HISS run on C3Ge2Si3 [Pm] finished: density of states within about 0.4 eV of the Fermi level = 0.153 states/eV per atom
DFT (PBEsol) run on Cr2Co3Ni3 [Pmmm], Ag substituting for Ni (next to 6 Co, 4 Cr and 2 Ni), 1 in 12 (remark: doubtful) finished: density of states within about 0.4 eV of the Fermi level = 1.175 states/eV per atom, spin polarisation near the Fermi level = 67.13 %, net spin moment of the cell = 6.001 μB, largest spin moment on one atom = 1.998 μB
HSE06 hybrid DFT run on Au2Bi3 [P6_3/mmc] finished: density of states within about 0.4 eV of the Fermi level = 0.334 states/eV per atom
r2SCAN meta-GGA run on O9Sr3Ta2Ti [P-3m1], N_O defect (next to 2 Ta), x_N = 11.1% finished: density of states within about 0.4 eV of the Fermi level = 0.183 states/eV per atom
rev-vdW-DF2 run on Ca2Au2PSb [P3m1] (remark: doubtful) finished: density of states within about 0.4 eV of the Fermi level = 0.280 states/eV per atom
DFT (PBEsol) run on La2MgSn9 [P4/mmm] finished: density of states within about 0.4 eV of the Fermi level = 0.503 states/eV per atom
AM05 run on Br2Cl3Cs2OW [Fmm2] (remark: doubtful: the average over energy may be far from the value at the Fermi level itself, and can even change the other way) finished: density of states within about 0.4 eV of the Fermi level = 0.284 states/eV per atom
r2SCAN meta-GGA run on AgLa2Ni3Si4 [P-4m2], Ag_La[0] defect, 30-atom simulation cell finished: density of states within about 0.4 eV of the Fermi level = 0.480 states/eV per atom
HSE06 hybrid DFT run on CInZr6 [R-3], B_C defect, 1-in-4 replacement (remark: doubtful: the average over energy may be far from the value at the Fermi level itself, and can even change the other way) finished: density of states within about 0.4 eV of the Fermi level = 0.655 states/eV per atom
r2SCAN meta-GGA run on Y2TiInN [P4/mmm], V substituting for Ti, 25% V finished: density of states within about 0.4 eV of the Fermi level = 0.428 states/eV per atom, spin polarisation near the Fermi level = 7.62 %, net spin moment of the cell = 7.826 μB, largest spin moment on one atom = 2.055 μB
HSE03 run on Au4InSi [P-1], V_Au[0] defect (site 4 of 4), 36-atom simulation cell finished: density of states within about 0.4 eV of the Fermi level = 0.279 states/eV per atom
r2SCAN meta-GGA run on Ba2ZnSi3 [Fmmm], Cu substituting for Zn, 1 in 4 finished: density of states within about 0.4 eV of the Fermi level = 0.375 states/eV per atom